Calculated properties

SiSn (space group P63mc), (11-20) surface, 8.4 Å film, hydrogen-capped / DFT-PBEsol / ionization potential 4.75 eV
tetragonal NbAsO5 (space group P4/n), (100) surface plane, film 6.6 angstroms in thickness / DFT-PBEsol / ionization potential 8.10 eV
rhombohedral HfMgO3 (space group R-3), (10-11) surface plane, film 8.7 angstroms in thickness / DFT (LDA) / ionization potential 6.67 eV
SrCaNI (space group R-3m), (11-20) surface, 9.6 Å film / PBEsol+D3(BJ) / ionization potential 2.95 eV
rhombohedral BiGaTe2 (space group R-3m), (10-10) surface plane, film 5.1 angstroms in thickness / TASK / ionization potential 4.29 eV
As2O3, Ge replacing As (site 2 of 2) in a sheet, sublattice concentration 1/8 / HISS (remark: doubtful) / ionization potential 6.95 eV
rhombohedral CdMgSTe (space group R3m), (11-20) surface plane, film 4.3 angstroms in thickness / r2SCAN+D3(BJ)-ATM / ionization potential 6.16 eV
rhombohedral BiYO3 (space group R-3), (0001) surface plane, film 4.9 angstroms in thickness / DFT-PBEsol / ionization potential 2.62 eV